At the DFT (r2SCAN) level, fcc Al with a Σ19 (116)[1-10] symmetric tilt grain boundary (remark: a lower structure may exist) shows a radius of the largest interstitial hole, to the nearest nucleus of 2.22 Å. According to DFT (r2SCAN), the Σ25 (430)[001] symmetric tilt grain boundary in fcc Cu (remark: may depend on the cell's size) has a radius of the largest interstitial hole, to the nearest nucleus of 2.05 Å. According to DFT (r2SCAN), the asymmetric 48.6° grain boundary (2 -5 0)/(-14 -1 8) (Σ87) in CsCl-type NiAl has a radius of the largest interstitial hole, to the nearest nucleus of 2.10 Å. According to DFT (r2SCAN), the asymmetric 33.6° grain boundary (-2 -13 5)/(-3 -3 2) (Σ33) in bcc Ta (remark: a lower structure may exist) has a radius of the largest interstitial hole, to the nearest nucleus of 2.16 Å. According to DFT (r2SCAN), the (031) twin boundary in monoclinic HfO2 has a radius of the largest interstitial hole, to the nearest nucleus of 2.21 Å. According to DFT (r2SCAN), the (314) twin boundary in WSi₂ with the C11b structure has a radius of the largest interstitial hole, to the nearest nucleus of 2.12 Å. At the DFT (r2SCAN) level, the Σ33 (714)[11-2] symmetric tilt grain boundary in bcc W shows a radius of the largest interstitial hole, to the nearest nucleus of 2.21 Å. According to DFT (r2SCAN), the asymmetric 48.9° grain boundary (1 -4 0)/(-10 -2 7) (Σ51) in fluorite AuAl2 has a radius of the largest interstitial hole, to the nearest nucleus of 2.75 Å. At the DFT (r2SCAN) level, the (21-32) twin boundary in WC-type MoP shows a radius of the largest interstitial hole, to the nearest nucleus of 2.14 Å. At the DFT (r2SCAN) level, the Σ31 (7-32)[11-2] symmetric tilt grain boundary in diamond-cubic Si (remark: may depend on the cell's size) shows a radius of the largest interstitial hole, to the nearest nucleus of 2.72 Å. According to DFT (r2SCAN), the (11-26) twin boundary in WC-type TaN has a radius of the largest interstitial hole, to the nearest nucleus of 2.05 Å. At the DFT (r2SCAN) level, the Σ99 (7 7 10)[1-10] symmetric tilt grain boundary in bcc Mo shows a radius of the largest interstitial hole, to the nearest nucleus of 2.10 Å. At the DFT (r2SCAN) level, the Σ55 (756)[11-2] symmetric tilt grain boundary in fcc Rh shows a radius of the largest interstitial hole, to the nearest nucleus of 2.21 Å. According to DFT (r2SCAN), Ru (hcp) bicrystal with a (22-45) symmetric tilt boundary, rotation axis [1-100] has a radius of the largest interstitial hole, to the nearest nucleus of 2.26 Å. At the DFT (r2SCAN) level, the Σ17 (223)[1-10] symmetric tilt grain boundary in fcc Ir shows a radius of the largest interstitial hole, to the nearest nucleus of 2.10 Å. According to DFT (r2SCAN), the Σ9 (114)[1-10] symmetric tilt grain boundary in L12 Al3Sc has a radius of the largest interstitial hole, to the nearest nucleus of 2.27 Å.